Q: What does r2SCAN on r2SCAN+rVV10 geometries give for a surface Ir atom (bonded to 9 Ir, and to Cl of the adsorbate; level with the adsorbate-free surface's top heavy atom; one of 3 alike) beside the adsorbed product of the step MoO2Cl2 → MoO2Cl* + Cl* on pristine iridium (111) substrate (coverage 0.98 per nm²) (remark: the product may have lower forms)?
A: The Bader charge of Ir (ground state) is 0.06 e, the Bader charge of Ir (with the core hole, counting its charge) is -0.10 e and the range of the initial-state Ir 4f7/2 shifts over the like atoms (highest less lowest) is 0.10 eV.